DFT results

Formula	Space group	System	Theory	Remark	Result
Cd3Se2S	Cc, no. 9	fluorine-for-sulfur substitution	r2SCAN+rVV10 with HSE06 band edges	-	transition level ε(+/0) measured from the VBM 1.67 eV; transition level ε(+/0) measured down from the CBM 0.02 eV
BaY2Si2O7F2	P-1	-	r2SCAN meta-GGA	-	E_form -3.7 eV/atom
(1 0 1)-oriented MgTaIr2 surface	I4/mmm, no. 139	top layer Mg, then Ir	r2SCAN meta-GGA	-	work function φ 3.6 eV
lapieite (CuNiSbS3)	-	copper vacancy, in the growth environment that most promotes this defect	r2SCAN with HSE06 band edges	-	formation energy (charge 0, Fermi level at VBM) 1.19 eV; formation energy (charge -1, Fermi level at VBM) 1.21 eV
(1 0 0)-oriented UPtGa5 surface	P4/mmm, no. 123	top layer 3 Ga, then UPtGa2	r2SCAN meta-GGA	-	work function φ 4.5 eV
InTe	R-3m, no. 166	arsenic-for-tellurium substitution	HSE06 hybrid DFT	-	transition level ε(0/-) measured from the VBM 0.03 eV; transition level ε(0/-) measured down from the CBM 0.93 eV
wurtzite ZnO	-	complex formed by a zinc vacancy and an indium-for-zinc substitution	r2SCAN meta-GGA	-	lowest energy found at a separation of 4.56 Å relative to the nearest-neighbor pair (charge state -1) 0.37 eV
Ag2MgSnS4	I-4	Sb on Sn's site	r2SCAN with HSE06 band edges	-	emission FWHM at 300 K for hole capture in charge state 0 0.35 eV
(0 1 0)-oriented Na5MnO4 surface	Pmn21, no. 31	top layer 2 Na, then Na, from the bulk band edges	r2SCAN+U	-	ionization potential 2.6 eV
AlScN (Al content 75%)	P63mc, no. 186	substitutionally disordered alloy	HSE06 hybrid DFT	-	theoretical electronic band gap 4.9 eV
Ba2Ta3.5Nb11.5O32	R-3	random alloy	r2SCAN meta-GGA	-	volume per atom 13 Å^3/atom
SrMg2Sb2	P-3m1, no. 164	hydrogen interstitial	r2SCAN+rVV10 with HSE06 band edges	-	transition level ε(+/-) measured from the VBM 0.48 eV; transition level ε(+/-) measured down from the CBM 1.02 eV
Ca3Zn3Te2O12	Ia-3d, no. 230	oxygen vacancy, in the growth environment that most promotes this defect	r2SCAN with HSE06 band edges	further charges may be stable	formation energy ΔEf with the Fermi level at the center of the bandgap 1.46 eV
monoclinic ZrO2	-	hydrogen-for-oxygen substitution, 4e (0.43, 0.17, 0.66)	HSE06 hybrid DFT	-	emission FWHM at 300 K for hole capture in charge state 0 0.62 eV
(0 0 1)-oriented ErPt2Si2 surface	I4/mmm, no. 139	top layer half a layer of Er, then Si	r2SCAN meta-GGA	-	half the trace of the surface stress tensor (tensile positive) -0.5 N/m
(1 1 2)-oriented LiNO3·3H2O surface	Cmcm, no. 63	top layer O (out of NO3H), then H, NO2H (out of NO3H) and H, from the bulk band edges	r2SCAN+rVV10	-	ionization potential 7.1 eV
Zr2N2Se	P63/mmc	C on N's site, in the growth that favours it most	r2SCAN with HSE06 band edges	-	formation energy ΔEf with the Fermi level at the center of the bandgap 1.57 eV
HfO2	Pca21, no. 29	complex formed by an yttrium-for-hafnium substitution and a tantalum-for-hafnium substitution	r2SCAN meta-GGA	some electrons of Ta_Hf–Y_Hf(-3) may be the host's own; some electrons of Ta_Hf–Y_Hf(-4) may be the host's own	transition level ε(3-/4-) measured from the VBM 4.69 eV
ZnIn2SnAs4	I-42m	(101) surface, ending in half a plane of Zn over As, from the bulk band edges	HSE06 hybrid DFT	-	ionization potential 5.1 eV
(0 0 1)-oriented BiS2 surface	P21, no. 4	top layer Bi, then S, from the bulk band edges	HSE06 hybrid DFT	-	electron affinity χ 3.8 eV
moncheite (PtTe2)	-	iridium dissolved at low concentration	r2SCAN+rVV10	it replaces Pt; with a chemical potential of -1.28 eV for the replaced atom	solution energy relative to the elemental solute -1.25 eV
MoO3	Pna21	O vacancy, site 4a at 0.25 0.77 0.54	HSE06 hybrid DFT	further charges may be stable	transition level ε(2+/+) measured from the VBM 2.57 eV; transition level ε(2+/+) measured down from the CBM 0.51 eV
Cd2SnSiP4	I-4, no. 82	tin vacancy, in the growth environment that most promotes this defect	r2SCAN with HSE06 band edges	further charges may be stable	formation energy (charge +3, Fermi level at VBM) 1.65 eV; formation energy (charge +2, Fermi level at VBM) 0.97 eV; formation energy (charge +1, Fermi level at VBM) 1.70 eV; formation energy (charge 0, Fermi level at VBM) 2.48 eV; formation energy (charge -1, Fermi level at VBM) 4.20 eV; formation energy (charge -2, Fermi level at VBM) 5.99 eV
BaNiIn	C2/m	(001) surface, ending in Ba over In	r2SCAN meta-GGA	-	outward relaxation of surface Ba atoms relative to the slab center -0.06 angstrom